Computed values

Ta2O5 (I41/amd, #141), ion: Li, by: interstitial, directions: 3 by r2SCAN (on a learned potential's structures, which DFT didn't relax again where its forces were small, with any size correction from that potential's own relaxations) => lithium interstitial migration energy for three-dimensional diffusion 0.94 eV